First-principles data

## HfO2 (Pca21), N on O's site next to Sc on Hf's site, charge +1, spin 1/2, on the O site with 3 Hf at a mean 2.10 Å, about C1 symmetry, nucleus: Hf with 6 O at 2.04 to 2.21 Å and 1 N at 2.19 Å, 2.19 Å from the atom with the most spin
DD-PBE0 on HSE06 geometries results
remark: the electron may be partly the host's own; the isotropic part lacks core polarization
isotropic ¹⁷⁷Hf hyperfine coupling a: -15.5 MHz
axial ¹⁷⁷Hf hyperfine coupling b (A∥ = a + 2b): -0.32 MHz